With r2SCAN+rVV10, we obtain for Sn2Pb2S2TeSe [Pm] (+1.2% uniaxial strain along [100]) a longest Pb bond length in the first coordination shell of 3.635 Å and a mean transverse strain ε_trans of -0.384 %.
With DFT (r2SCAN), we obtain for ordered PbGe0.25Sn0.75 [Cmm2, No. 35] (+2.4% uniaxial strain along [001]) a longest Pb bond length in the first coordination shell of 2.988 Å and a mean transverse strain ε_trans of -0.843 %.